When TlCu2Br3 (space group Cmcm) is calculated with r²SCAN+rVV10, the net spin moment is 0.00 μB/atom.
When Cr₂Rh₆RuW (space group Amm2) is calculated with r2SCAN, the net spin moment is 0.00 μB/atom.
When RbSrTiNbO6 (space group Pm) is calculated with HSE06, the calculated direct gap Eg^dir is 3.47 eV and the density is 5.32 g/cm3.
We ran r²SCAN+rVV10 on Ru₂SiZr (space group Fm3̄m) and found that its density is 9.13 g/cm3, its decomposition energy (negative if stable) is -9 meV/atom and its E_coh per atom is 6.85 eV/atom.
We ran PBE on B₃DyMo (space group P2₁/m) and found that its shear modulus is 154 GPa and its Young's modulus E is 367 GPa.
When F₂OTe (space group Pca2₁) is calculated with r²SCAN+D4, the enthalpy of formation is -1.78 eV/atom.
We ran PBE on Hg₆ThU (space group P4/mmm) and found that its density is 13.46 g/cm3, its decomposition energy (negative if stable) is 132 meV/atom, its E_coh per atom is 1.70 eV/atom and its total density of states (TDOS) at EF is 1.17 per eV per atom.
When Gd₂Sb (space group I4/mmm) is calculated with r2SCAN, the enthalpy of formation is -1.00 eV/atom.
We ran r2SCAN on MgPd2 (space group Pnma) and found that its energy release (−ΔE) on reactive uptake of O₂ is 8.85 eV per molecule and its first-step gravimetric O₂ capacity is 2.2 %.
When NiO₈RbS₂ (space group P3̄) is calculated with r²SCAN+U, the enthalpy of formation is -1.58 eV/atom.
We ran r²SCAN+rVV10 on ScSe₃Y (space group Fdd2) and found that its net spin moment is 0.00 μB/atom.
We ran PBE on Ca₂PdSn (space group Fm3̄m) and found that its net spin moment is 0.00 μB/atom.